Relaxed structures from a DFT study of these cases:
- bis(cyclopentadienyl)ruthenium adsorbed on dried amorphous SiO2, with strained, exposed Si and 1.4 free OH per nm²
- the reaction RuCp2 → Ru(C5H5)* + C5H5* (opening one of the surface's Si-O bonds; RuCp2 = bis(cyclopentadienyl)ruthenium) on dried amorphous SiO2, with strained, exposed Si and 1.4 free OH per nm²
- the reaction O-H* + RuCp2 → O-Ru(C5H5)* + CpH (RuCp2 = bis(cyclopentadienyl)ruthenium) on dried amorphous SiO2, with strained, exposed Si and 1.4 free OH per nm²

They can include metastable forms and reference structures, such as a clean host or a free molecule. Learned potentials proposed many of the starting structures, and made any amorphous part.

A slab (C10H18O58RuSi29), relaxed in r2SCAN+rVV10 with the first 34 atoms held:
116
Lattice="12.0481 0 0 -0.1842 12.0409 0 0 0 30" pbc="T T F"
H 6.495 8.504 6
H 1.397 2.37 6.221
H 5.891 4.253 6.189
H 11.44 11.547 6.236
O 0.269 11.59 6.618
O 0.771 2.226 6.933
O 8.161 3.645 7.092
H 10.634 4.226 7.212
Si 6.606 3.958 7.436
Si 6.571 8.685 7.449
Si 0.771 0.764 7.654
O 7.192 10.182 7.744
H 2.94 4.14 7.884
Si 9.444 3.98 8.027
O 5.941 2.668 8.148
O 7.549 7.546 8.092
O 5.076 8.57 8.086
O 2.237 0.405 8.21
O 6.488 5.182 8.481
O 9.145 0.083 8.704
O 11.695 0.874 8.784
O 9.067 5.368 8.81
O 3.884 10.753 8.875
O 9.703 2.679 8.951
Si 7.654 6.183 8.968
Si 7.948 10.878 9
Si 3.326 0.06 9.346
Si 10.2 1.178 9.301
Si 4.285 9.267 9.312
O 8.806 9.659 9.647
O 2.968 8.441 9.835
O 6.863 11.426 10.101
O 5.329 9.28 10.562
O 2.308 11.819 10.685
Si 2.981 4.292 9.355
O 3.081 5.885 9.513
Si 5.342 2.504 9.634
O 4.485 1.141 9.652
O 4.336 3.695 10.008
O 1.748 3.642 10.208
O 6.595 2.642 10.645
O 7.396 6.4 10.553
Si 2.867 7.037 10.596
O 10.462 1.076 10.87
O 1.407 6.789 11.255
Si 9.11 9.523 11.277
O 9.169 3.243 11.548
O 4.096 7.118 11.664
O 10.526 10.162 11.728
Si 7.069 11.619 11.682
Si 7.734 2.515 11.759
Si 1.37 3.321 11.766
O 9.015 7.992 11.784
O 8.112 0.936 11.863
Si 10.457 2.295 11.925
O 11.812 3.155 11.877
Si 7.74 7.004 12.017
Si 5.052 8.415 11.952
O 7.955 10.336 12.084
Si 2.027 0.291 12.162
O 2.093 1.932 12.233
O 6.451 7.862 12.519
O 0.313 11.906 12.498
O 5.79 11.916 12.645
O 1.787 4.629 12.677
Si 1.204 6.168 12.742
O 4.313 9.379 13.013
Si 11.335 10.754 13.012
O 8.069 5.887 13.145
O 7.207 2.968 13.192
O 10.212 1.585 13.335
O 11.74 6.129 13.319
O 2.824 11.634 13.254
O 0.221 9.551 13.568
O 1.945 7.307 13.665
Si 3.609 10.431 14.019
O 10.256 11.322 14.145
Si 9.331 0.514 14.226
Si 6.261 0.069 14.278
O 7.693 11.707 14.317
Si 1.202 8.568 14.413
Si 7.534 2.638 14.75
Si 8.273 5.69 14.763
H 4.884 4.867 14.921
Si 11.417 6.321 14.927
O 2.472 9.552 14.869
O 4.85 11.165 14.866
O 6.25 1.568 14.988
O 9.818 6.117 15.094
O 8.814 1.735 15.244
O 7.834 4.162 15.277
H 4.687 7.504 15.431
O 0.107 7.759 15.366
O 7.341 6.729 15.566
C 4.254 5.321 15.671
O 0.031 5.139 15.81
C 4.145 6.721 15.94
H 0.948 5.252 16.088
H 6.616 6.393 16.121
C 3.347 4.63 16.53
H 3.19 3.563 16.56
C 3.167 6.903 16.962
C 2.673 5.61 17.334
H 2.852 7.847 17.379
H 7.534 4.636 17.728
Ru 4.787 5.697 17.771
H 1.936 5.409 18.098
H 7.229 7.262 18.251
C 6.795 5.069 18.384
C 6.633 6.462 18.664
H 5.688 3.28 19.148
C 5.822 4.35 19.141
C 5.561 6.602 19.595
C 5.061 5.298 19.89
H 5.193 7.531 20.003
H 4.243 5.07 20.557

A slab (C10H18O58RuSi29), relaxed in r2SCAN+rVV10 with the first 34 atoms held:
116
Lattice="12.0481 0 0 -0.1842 12.0409 0 0 0 30" pbc="T T F"
H 6.495 8.504 6
H 1.397 2.37 6.221
H 5.891 4.253 6.189
H 11.44 11.547 6.236
O 0.269 11.59 6.618
O 0.771 2.226 6.933
O 8.161 3.645 7.092
H 10.634 4.226 7.212
Si 6.606 3.958 7.436
Si 6.571 8.685 7.449
Si 0.771 0.764 7.654
O 7.192 10.182 7.744
H 2.94 4.14 7.884
Si 9.444 3.98 8.027
O 5.941 2.668 8.148
O 7.549 7.546 8.092
O 5.076 8.57 8.086
O 2.237 0.405 8.21
O 6.488 5.182 8.481
O 9.145 0.083 8.704
O 11.695 0.874 8.784
O 9.067 5.368 8.81
O 3.884 10.753 8.875
O 9.703 2.679 8.951
Si 7.654 6.183 8.968
Si 7.948 10.878 9
Si 3.326 0.06 9.346
Si 10.2 1.178 9.301
Si 4.285 9.267 9.312
O 8.806 9.659 9.647
O 2.968 8.441 9.835
O 6.863 11.426 10.101
O 5.329 9.28 10.562
O 2.308 11.819 10.685
Si 3.056 4.291 9.358
O 3.147 5.884 9.517
O 4.481 1.134 9.64
Si 5.372 2.462 9.633
O 4.415 3.69 10.027
O 1.82 3.641 10.197
O 7.373 6.401 10.548
O 6.681 2.405 10.588
Si 2.872 7.031 10.594
O 10.393 1.059 10.875
O 1.404 6.752 11.228
Si 9.115 9.496 11.257
O 9.153 3.206 11.582
O 10.556 10.113 11.614
Si 1.389 3.322 11.737
O 4.088 7.12 11.674
Si 7.048 11.575 11.704
Si 7.726 2.485 11.79
O 11.821 3.169 11.759
O 9.004 7.974 11.777
Si 10.488 2.295 11.921
Si 7.712 7.008 12.01
Si 5.028 8.426 11.961
O 7.968 10.316 12.078
Si 1.997 0.289 12.151
O 8.142 0.884 12.152
O 2.082 1.927 12.212
O 0.268 11.914 12.42
O 6.441 7.887 12.522
O 5.739 11.875 12.609
O 1.764 4.619 12.675
Si 1.166 6.154 12.725
Si 11.278 10.767 12.918
O 4.264 9.379 13.008
O 7.026 3.076 13.084
O 8.034 5.895 13.137
O 2.762 11.614 13.248
O 10.336 1.617 13.347
O 11.693 6.081 13.292
O 1.865 7.324 13.634
O 0.149 9.596 13.559
O 10.073 11.313 13.91
Si 9.172 0.55 13.975
Si 3.533 10.414 14.023
Si 6.175 0.047 14.267
Si 1.112 8.579 14.385
O 7.579 11.659 14.377
H 0.348 2.377 14.451
Si 7.346 2.695 14.64
Si 8.208 5.679 14.754
O 6.106 1.591 14.875
Si 11.379 6.292 14.904
O 2.394 9.534 14.857
O 4.771 11.151 14.86
O 8.661 1.808 14.96
O 9.778 6.027 15.095
O 7.67 4.188 15.236
C 0.941 1.966 15.252
O -0.009 7.769 15.303
H -0.053 11.922 15.431
O 7.256 6.678 15.597
H 7.435 7.62 15.56
C 0.826 0.636 15.764
H 2.292 3.653 15.841
O 0.182 5.271 15.81
C 1.964 2.637 15.994
H -0.058 4.354 16.016
C 1.773 0.488 16.823
H 9.931 3.627 16.921
C 2.473 1.724 16.965
Ru 0.336 2.045 17.339
H 1.746 11.638 17.411
H 9.649 1.05 17.615
H 3.255 1.931 17.679
C 10.508 3.115 17.677
C 10.348 1.746 18.053
C 11.526 3.684 18.506
H 11.875 4.704 18.469
C 11.265 1.47 19.113
C 11.992 2.668 19.392
H 11.387 0.523 19.614
H 0.711 2.785 20.142

A slab (C10H18O58RuSi29), relaxed in r2SCAN+rVV10 with the first 34 atoms held:
116
Lattice="12.0481 0 0 -0.1842 12.0409 0 0 0 30" pbc="T T F"
H 6.495 8.504 6
H 1.397 2.37 6.221
H 5.891 4.253 6.189
H 11.44 11.547 6.236
O 0.269 11.59 6.618
O 0.771 2.226 6.933
O 8.161 3.645 7.092
H 10.634 4.226 7.212
Si 6.606 3.958 7.436
Si 6.571 8.685 7.449
Si 0.771 0.764 7.654
O 7.192 10.182 7.744
H 2.94 4.14 7.884
Si 9.444 3.98 8.027
O 5.941 2.668 8.148
O 7.549 7.546 8.092
O 5.076 8.57 8.086
O 2.237 0.405 8.21
O 6.488 5.182 8.481
O 9.145 0.083 8.704
O 11.695 0.874 8.784
O 9.067 5.368 8.81
O 3.884 10.753 8.875
O 9.703 2.679 8.951
Si 7.654 6.183 8.968
Si 7.948 10.878 9
Si 3.326 0.06 9.346
Si 10.2 1.178 9.301
Si 4.285 9.267 9.312
O 8.806 9.659 9.647
O 2.968 8.441 9.835
O 6.863 11.426 10.101
O 5.329 9.28 10.562
O 2.308 11.819 10.685
Si 2.953 4.284 9.362
O 3.038 5.877 9.54
Si 5.339 2.514 9.634
O 4.488 1.142 9.657
O 4.31 3.689 10.006
O 1.718 3.633 10.22
O 7.391 6.42 10.549
O 6.606 2.711 10.614
Si 2.863 7.045 10.611
O 10.452 1.06 10.874
O 1.414 6.822 11.31
Si 9.156 9.534 11.256
O 9.196 3.239 11.606
O 10.627 10.098 11.603
Si 7.725 2.56 11.75
O 4.102 7.125 11.67
Si 7.117 11.64 11.68
O 8.083 0.99 11.826
Si 1.354 3.297 11.78
O 9.025 8.01 11.783
O 11.81 3.087 11.947
Si 10.438 2.228 11.989
Si 7.749 7.031 12.002
Si 5.056 8.426 11.951
O 8.048 10.388 12.084
Si 2.048 0.291 12.163
O 2.12 1.929 12.243
O 6.459 7.881 12.528
O 0.339 11.901 12.493
O 1.769 4.615 12.688
O 5.843 11.871 12.667
Si 1.212 6.157 12.774
Si 11.362 10.709 12.924
O 4.318 9.377 13.024
O 7.138 3.053 13.146
O 8.076 5.913 13.127
O 2.847 11.642 13.264
O 10.211 1.505 13.39
O 11.746 6.125 13.362
O 0.29 9.509 13.466
O 1.969 7.253 13.745
Si 3.641 10.447 14.028
O 10.244 11.196 13.994
Si 6.307 0.087 14.289
Si 1.225 8.575 14.393
O 7.732 11.759 14.403
Si 9.459 0.487 14.505
Si 7.479 2.717 14.698
Si 8.254 5.746 14.745
H 11.64 1.742 14.848
O 6.221 1.607 14.945
Si 11.398 6.365 14.95
O 2.486 9.562 14.874
O 4.88 11.174 14.879
O 9.802 6.142 15.127
O 8.768 1.9 15.217
O 7.725 4.261 15.25
H 6.468 6.95 15.324
O 0.093 7.811 15.366
O 7.399 6.877 15.539
H 8.665 10.06 15.591
H 0.947 11.715 15.632
C 11.774 1.405 15.861
O -0.001 5.215 15.904
H 0.921 5.32 16.146
C 0.583 0.344 16.277
C 8.952 10.379 16.577
C 11.253 2.053 17.024
H 10.577 2.891 17.019
H 10.672 9.04 17.016
H 7.48 12.015 17.056
Ru 10.435 11.978 17.107
C 9.999 9.817 17.344
C 8.314 11.403 17.36
C 0.616 0.351 17.699
C 11.814 1.408 18.16
H 0.986 11.705 18.32
C 10.008 10.475 18.61
C 8.961 11.448 18.622
H 11.618 1.656 19.192
H 8.904 0.07 19.439
H 10.702 10.285 19.415

A slab (C10H18O58RuSi29), relaxed in r2SCAN+rVV10 with the first 34 atoms held:
116
Lattice="12.0481 0 0 -0.1842 12.0409 0 0 0 30" pbc="T T F"
H 6.495 8.504 6
H 1.397 2.37 6.221
H 5.891 4.253 6.189
H 11.44 11.547 6.236
O 0.269 11.59 6.618
O 0.771 2.226 6.933
O 8.161 3.645 7.092
H 10.634 4.226 7.212
Si 6.606 3.958 7.436
Si 6.571 8.685 7.449
Si 0.771 0.764 7.654
O 7.192 10.182 7.744
H 2.94 4.14 7.884
Si 9.444 3.98 8.027
O 5.941 2.668 8.148
O 7.549 7.546 8.092
O 5.076 8.57 8.086
O 2.237 0.405 8.21
O 6.488 5.182 8.481
O 9.145 0.083 8.704
O 11.695 0.874 8.784
O 9.067 5.368 8.81
O 3.884 10.753 8.875
O 9.703 2.679 8.951
Si 7.654 6.183 8.968
Si 7.948 10.878 9
Si 3.326 0.06 9.346
Si 10.2 1.178 9.301
Si 4.285 9.267 9.312
O 8.806 9.659 9.647
O 2.968 8.441 9.835
O 6.863 11.426 10.101
O 5.329 9.28 10.562
O 2.308 11.819 10.685
Si 2.978 4.299 9.354
O 3.084 5.891 9.519
Si 5.339 2.505 9.634
O 4.487 1.139 9.65
O 4.329 3.693 10.006
O 1.737 3.66 10.204
O 6.591 2.649 10.647
O 7.398 6.403 10.555
Si 2.868 7.041 10.605
O 10.461 1.079 10.87
O 1.413 6.787 11.273
Si 9.112 9.531 11.275
O 9.169 3.251 11.536
O 4.1 7.126 11.67
O 10.529 10.171 11.714
Si 7.069 11.626 11.682
Si 7.733 2.523 11.757
Si 1.376 3.326 11.763
O 9.018 8.001 11.786
O 8.111 0.943 11.86
Si 10.454 2.303 11.918
O 11.816 3.152 11.89
Si 7.746 7.009 12.014
Si 5.053 8.423 11.959
O 7.959 10.344 12.086
Si 2.034 0.299 12.161
O 2.11 1.938 12.205
O 6.46 7.87 12.527
O 0.309 11.928 12.479
O 5.792 11.925 12.645
O 1.789 4.625 12.686
Si 1.208 6.165 12.762
O 4.321 9.39 13.02
Si 11.341 10.77 12.993
O 7.222 2.983 13.193
O 8.089 5.905 13.151
O 2.827 11.634 13.246
O 10.2 1.604 13.334
O 11.741 6.108 13.34
O 0.232 9.574 13.547
O 1.938 7.311 13.681
Si 3.605 10.439 14.028
O 10.251 11.333 14.124
Si 9.327 0.525 14.228
Si 6.255 0.082 14.279
O 7.69 11.714 14.323
H 0.277 1.983 14.447
Si 1.194 8.584 14.41
Si 7.53 2.651 14.753
Si 8.278 5.683 14.769
Si 11.433 6.334 14.948
O 2.468 9.557 14.869
O 4.853 11.172 14.868
O 6.25 1.581 14.984
O 9.829 6.092 15.126
C 0.954 1.721 15.245
O 8.812 1.745 15.248
O 7.847 4.168 15.287
O 0.067 7.802 15.345
H 7.264 7.572 15.413
H 2.187 3.573 15.521
O 7.269 6.632 15.603
H 0.186 11.646 15.72
C 1.959 2.561 15.819
C 1.004 0.457 15.912
O 0.221 5.306 15.864
H -0.006 4.379 16.031
C 2.622 1.82 16.841
C 2.035 0.52 16.898
H 10.073 3.587 17.031
Ru 0.499 2.001 17.355
H 3.432 2.177 17.458
H 2.135 11.764 17.567
H 9.819 1.026 17.784
C 10.688 3.086 17.764
C 10.544 1.724 18.171
C 11.746 3.665 18.533
H 0.048 4.683 18.461
C 11.51 1.463 19.189
C 0.205 2.662 19.411
H 11.653 0.524 19.701
H 1.008 2.788 20.12

A slab (C10H18O58RuSi29), relaxed in r2SCAN+rVV10 with the first 34 atoms held:
116
Lattice="12.0481 0 0 -0.1842 12.0409 0 0 0 30" pbc="T T F"
H 6.495 8.504 6
H 1.397 2.37 6.221
H 5.891 4.253 6.189
H 11.44 11.547 6.236
O 0.269 11.59 6.618
O 0.771 2.226 6.933
O 8.161 3.645 7.092
H 10.634 4.226 7.212
Si 6.606 3.958 7.436
Si 6.571 8.685 7.449
Si 0.771 0.764 7.654
O 7.192 10.182 7.744
H 2.94 4.14 7.884
Si 9.444 3.98 8.027
O 5.941 2.668 8.148
O 7.549 7.546 8.092
O 5.076 8.57 8.086
O 2.237 0.405 8.21
O 6.488 5.182 8.481
O 9.145 0.083 8.704
O 11.695 0.874 8.784
O 9.067 5.368 8.81
O 3.884 10.753 8.875
O 9.703 2.679 8.951
Si 7.654 6.183 8.968
Si 7.948 10.878 9
Si 3.326 0.06 9.346
Si 10.2 1.178 9.301
Si 4.285 9.267 9.312
O 8.806 9.659 9.647
O 2.968 8.441 9.835
O 6.863 11.426 10.101
O 5.329 9.28 10.562
O 2.308 11.819 10.685
Si 2.974 4.293 9.355
O 3.062 5.886 9.521
Si 5.34 2.509 9.636
O 4.484 1.143 9.654
O 4.331 3.699 10.005
O 1.742 3.634 10.205
O 7.392 6.406 10.55
Si 2.857 7.04 10.604
O 6.587 2.658 10.656
O 10.467 1.079 10.87
O 1.4 6.79 11.276
Si 9.117 9.525 11.276
O 9.169 3.247 11.554
O 4.093 7.121 11.665
O 10.535 10.161 11.729
Si 7.077 11.622 11.68
O 8.114 0.942 11.846
Si 7.732 2.519 11.765
Si 1.374 3.322 11.767
O 9.018 7.994 11.781
Si 10.456 2.296 11.927
O 11.815 3.153 11.894
Si 7.736 7.014 12.011
Si 5.048 8.418 11.952
O 7.966 10.341 12.081
Si 2.037 0.294 12.163
O 2.101 1.934 12.234
O 6.451 7.872 12.516
O 0.323 11.91 12.499
O 1.797 4.628 12.67
O 5.804 11.914 12.65
Si 1.226 6.167 12.771
O 4.313 9.387 13.009
Si 11.349 10.754 13.01
O 8.052 5.891 13.135
O 7.214 2.954 13.208
O 10.206 1.583 13.337
O 2.837 11.645 13.259
O 11.779 6.094 13.399
O 0.234 9.554 13.566
O 1.959 7.337 13.656
H 5.547 4.835 14.032
Si 3.625 10.441 14.024
Si 9.349 0.5 14.239
O 10.282 11.32 14.153
Si 6.288 0.058 14.282
O 7.718 11.69 14.308
Si 1.224 8.588 14.416
H 4.046 2.713 14.723
C 4.708 4.848 14.712
Si 7.573 2.633 14.766
Si 8.273 5.711 14.752
O 2.489 9.567 14.878
O 4.869 11.167 14.869
O 6.296 1.547 15
Si 11.394 6.387 14.973
C 3.893 3.729 15.051
O 9.778 6.268 15.067
O 8.004 4.145 15.24
O 8.843 1.707 15.275
H 4.534 7.015 15.258
C 4.164 6.005 15.352
O 0.143 7.783 15.389
O 7.273 6.646 15.601
C 2.838 4.194 15.888
O -0.059 5.266 15.989
H 6.517 6.184 16.011
H 11.432 4.496 16.124
C 3.005 5.599 16.077
H 2.05 3.593 16.313
H 2.358 6.234 16.661
Ru 4.717 4.563 16.908
H 6.624 2.403 17.614
H 7.562 4.938 17.689
C 6.112 3.267 18.011
C 6.604 4.605 18.053
C 4.831 3.25 18.64
C 5.628 5.418 18.704
H 4.199 2.385 18.766
H 5.712 6.476 18.896
C 4.532 4.579 19.07
H 3.632 4.894 19.575

A slab (C10H18O58RuSi29), relaxed in r2SCAN+rVV10 with the first 34 atoms held:
116
Lattice="12.0481 0 0 -0.1842 12.0409 0 0 0 30" pbc="T T F"
H 6.495 8.504 6
H 1.397 2.37 6.221
H 5.891 4.253 6.189
H 11.44 11.547 6.236
O 0.269 11.59 6.618
O 0.771 2.226 6.933
O 8.161 3.645 7.092
H 10.634 4.226 7.212
Si 6.606 3.958 7.436
Si 6.571 8.685 7.449
Si 0.771 0.764 7.654
O 7.192 10.182 7.744
H 2.94 4.14 7.884
Si 9.444 3.98 8.027
O 5.941 2.668 8.148
O 7.549 7.546 8.092
O 5.076 8.57 8.086
O 2.237 0.405 8.21
O 6.488 5.182 8.481
O 9.145 0.083 8.704
O 11.695 0.874 8.784
O 9.067 5.368 8.81
O 3.884 10.753 8.875
O 9.703 2.679 8.951
Si 7.654 6.183 8.968
Si 7.948 10.878 9
Si 3.326 0.06 9.346
Si 10.2 1.178 9.301
Si 4.285 9.267 9.312
O 8.806 9.659 9.647
O 2.968 8.441 9.835
O 6.863 11.426 10.101
O 5.329 9.28 10.562
O 2.308 11.819 10.685
Si 2.978 4.296 9.353
O 3.067 5.888 9.528
Si 5.341 2.507 9.635
O 4.485 1.142 9.653
O 4.332 3.697 10.006
O 1.74 3.642 10.196
O 7.39 6.406 10.55
O 6.593 2.651 10.648
Si 2.86 7.043 10.609
O 10.469 1.081 10.869
O 1.404 6.797 11.285
Si 9.112 9.529 11.278
O 9.175 3.249 11.544
O 4.095 7.126 11.671
O 10.526 10.168 11.735
Si 7.073 11.627 11.681
Si 7.738 2.522 11.757
Si 1.377 3.321 11.756
O 9.015 7.997 11.783
O 8.118 0.943 11.852
Si 10.461 2.3 11.924
O 11.818 3.16 11.886
Si 7.74 7.007 12.009
Si 5.053 8.422 11.957
O 7.956 10.342 12.085
Si 2.032 0.29 12.163
O 2.101 1.931 12.212
O 6.458 7.873 12.523
O 0.318 11.907 12.505
O 5.798 11.931 12.646
O 1.806 4.624 12.669
Si 1.218 6.16 12.772
O 4.325 9.389 13.02
Si 11.338 10.759 13.021
O 8.062 5.888 13.133
O 7.22 2.974 13.193
O 2.836 11.632 13.245
O 10.216 1.593 13.335
O 11.773 6.077 13.394
O 0.213 9.547 13.575
O 1.955 7.311 13.685
Si 3.614 10.438 14.028
Si 9.339 0.528 14.236
O 10.259 11.331 14.152
Si 6.269 0.084 14.279
O 7.701 11.717 14.321
Si 1.203 8.577 14.425
H 3.519 2.11 14.528
H 0.988 3.054 14.712
Si 7.541 2.658 14.755
Si 8.256 5.707 14.757
O 2.474 9.559 14.87
O 4.863 11.175 14.867
O 6.26 1.58 14.99
Si 11.395 6.331 14.984
O 9.772 6.233 15.083
O 8.821 1.752 15.248
O 7.844 4.184 15.275
C 2.883 2.063 15.397
O 0.122 7.761 15.386
C 1.552 2.573 15.495
H 7.285 7.579 15.501
O 7.204 6.627 15.573
H 5.013 5.182 15.705
H 2.609 6.356 15.85
O 11.887 5.153 15.958
H 0.768 4.929 16.145
C 4.347 5.152 16.553
C 3.065 5.771 16.633
C 3.225 1.489 16.659
C 1.075 2.323 16.821
H 4.168 1.024 16.904
Ru 2.843 3.611 16.927
H 0.102 2.595 17.198
C 2.11 1.65 17.538
C 4.61 4.528 17.809
C 2.531 5.527 17.938
H 5.503 3.98 18.067
H 1.582 5.882 18.312
H 2.059 1.322 18.564
C 3.489 4.758 18.664
H 3.386 4.415 19.681

A slab (H8O58Si29), relaxed in r2SCAN+rVV10 with the first 34 atoms held:
95
Lattice="12.0481 0 0 -0.1842 12.0409 0 0 0 30" pbc="T T F"
H 6.495 8.504 6
H 1.397 2.37 6.221
H 5.891 4.253 6.189
H 11.44 11.547 6.236
O 0.269 11.59 6.618
O 0.771 2.226 6.933
O 8.161 3.645 7.092
H 10.634 4.226 7.212
Si 6.606 3.958 7.436
Si 6.571 8.685 7.449
Si 0.771 0.764 7.654
O 7.192 10.182 7.744
H 2.94 4.14 7.884
Si 9.444 3.98 8.027
O 5.941 2.668 8.148
O 7.549 7.546 8.092
O 5.076 8.57 8.086
O 2.237 0.405 8.21
O 6.488 5.182 8.481
O 9.145 0.083 8.704
O 11.695 0.874 8.784
O 9.067 5.368 8.81
O 3.884 10.753 8.875
O 9.703 2.679 8.951
Si 7.654 6.183 8.968
Si 7.948 10.878 9
Si 3.326 0.06 9.346
Si 10.2 1.178 9.301
Si 4.285 9.267 9.312
O 8.806 9.659 9.647
O 2.968 8.441 9.835
O 6.863 11.426 10.101
O 5.329 9.28 10.562
O 2.308 11.819 10.685
Si 2.977 4.293 9.356
O 3.059 5.885 9.526
Si 5.341 2.507 9.635
O 4.483 1.144 9.653
O 4.335 3.7 10.004
O 1.746 3.637 10.208
O 6.594 2.649 10.645
O 7.397 6.401 10.553
Si 2.86 7.043 10.606
O 10.468 1.079 10.868
O 1.404 6.807 11.284
Si 9.109 9.524 11.278
O 9.173 3.246 11.544
O 4.093 7.122 11.669
O 10.525 10.163 11.73
Si 7.072 11.623 11.681
O 8.116 0.939 11.849
Si 7.737 2.517 11.754
Si 1.372 3.32 11.767
O 9.014 7.993 11.785
Si 10.459 2.297 11.924
O 11.813 3.16 11.882
Si 7.741 7.004 12.017
Si 5.052 8.418 11.953
O 7.954 10.337 12.084
Si 2.03 0.291 12.163
O 2.094 1.931 12.232
O 6.45 7.859 12.52
O 0.316 11.905 12.499
O 5.795 11.924 12.645
O 1.793 4.629 12.677
Si 1.211 6.165 12.765
O 4.315 9.385 13.011
Si 11.337 10.755 13.013
O 8.064 5.884 13.146
O 7.218 2.968 13.189
O 10.215 1.586 13.332
O 2.827 11.635 13.254
O 11.752 6.112 13.361
O 0.224 9.545 13.559
O 1.953 7.296 13.701
Si 3.616 10.437 14.022
O 10.262 11.326 14.148
Si 9.337 0.521 14.232
Si 6.266 0.077 14.278
O 7.699 11.717 14.313
Si 1.206 8.579 14.417
Si 7.535 2.645 14.75
Si 8.277 5.693 14.765
O 2.477 9.556 14.869
O 4.857 11.171 14.865
O 6.254 1.575 14.986
Si 11.413 6.344 14.958
O 9.812 6.135 15.101
O 8.821 1.749 15.241
O 7.815 4.176 15.276
O 0.111 7.78 15.382
O 7.378 6.752 15.595
H 6.453 6.544 15.733
O 0.023 5.184 15.882
H 0.843 5.391 16.332

A slab (H8O58Si29), relaxed in r2SCAN+rVV10 with the first 34 atoms held:
95
Lattice="12.0481 0 0 -0.1842 12.0409 0 0 0 30" pbc="T T F"
H 6.495 8.504 6
H 1.397 2.37 6.221
H 5.891 4.253 6.189
H 11.44 11.547 6.236
O 0.269 11.59 6.618
O 0.771 2.226 6.933
O 8.161 3.645 7.092
H 10.634 4.226 7.212
Si 6.606 3.958 7.436
Si 6.571 8.685 7.449
Si 0.771 0.764 7.654
O 7.192 10.182 7.744
H 2.94 4.14 7.884
Si 9.444 3.98 8.027
O 5.941 2.668 8.148
O 7.549 7.546 8.092
O 5.076 8.57 8.086
O 2.237 0.405 8.21
O 6.488 5.182 8.481
O 9.145 0.083 8.704
O 11.695 0.874 8.784
O 9.067 5.368 8.81
O 3.884 10.753 8.875
O 9.703 2.679 8.951
Si 7.654 6.183 8.968
Si 7.948 10.878 9
Si 3.326 0.06 9.346
Si 10.2 1.178 9.301
Si 4.285 9.267 9.312
O 8.806 9.659 9.647
O 2.968 8.441 9.835
O 6.863 11.426 10.101
O 5.329 9.28 10.562
O 2.308 11.819 10.685
Si 2.98 4.294 9.355
O 3.071 5.887 9.521
Si 5.341 2.505 9.634
O 4.484 1.142 9.651
O 4.336 3.698 10.006
O 1.747 3.641 10.205
O 6.596 2.641 10.643
O 7.395 6.402 10.553
Si 2.862 7.041 10.603
O 10.466 1.078 10.869
O 1.407 6.796 11.276
Si 9.109 9.525 11.278
O 9.171 3.246 11.54
O 4.094 7.122 11.667
O 10.525 10.164 11.727
Si 7.07 11.622 11.682
Si 7.737 2.516 11.754
Si 1.373 3.323 11.764
O 9.014 7.994 11.786
O 8.118 0.937 11.861
Si 10.46 2.3 11.92
O 11.813 3.162 11.879
Si 7.739 7.006 12.017
Si 5.049 8.42 11.954
O 7.953 10.337 12.084
Si 2.028 0.292 12.162
O 2.093 1.933 12.229
O 6.448 7.86 12.523
O 0.311 11.913 12.494
O 5.791 11.924 12.642
O 1.789 4.627 12.678
Si 1.209 6.166 12.762
O 4.312 9.386 13.011
Si 11.335 10.76 13.009
O 8.063 5.885 13.145
O 7.214 2.975 13.185
O 10.218 1.601 13.337
O 11.745 6.112 13.347
O 2.822 11.636 13.254
O 0.224 9.558 13.562
O 1.945 7.307 13.685
Si 3.609 10.435 14.023
O 10.254 11.335 14.137
Si 9.328 0.526 14.222
Si 6.259 0.078 14.277
O 7.693 11.721 14.314
Si 1.199 8.579 14.418
Si 7.524 2.65 14.747
Si 8.274 5.696 14.763
Si 11.42 6.342 14.949
O 2.471 9.557 14.869
O 4.852 11.172 14.862
O 6.248 1.577 14.982
O 9.818 6.1 15.112
O 8.815 1.756 15.236
O 7.811 4.178 15.274
O 0.09 7.78 15.364
H 6.443 6.67 15.611
O 7.396 6.769 15.594
O 0.147 5.256 15.871
H 11.8 4.387 15.964
